Calculated properties

formula; symmetry; case; theory; remark; formation energy relative to that of Si's most stable site (extreme Ni-rich limit, where a native defect costs no energy) [eV]; formation energy relative to that of Si's most stable site (extreme Al-rich limit, where a native defect costs no energy) [eV]; formation energy relative to that of Si's most stable site (chemical potentials midway between their two extremes) [eV]
trigonal Al3 Ni2; P-3m1, trigonal; single additional Si atom, occupying an Al site after displacing its Al atom; RPBE; not checked against measurements; 1.00; 0.47; 0.71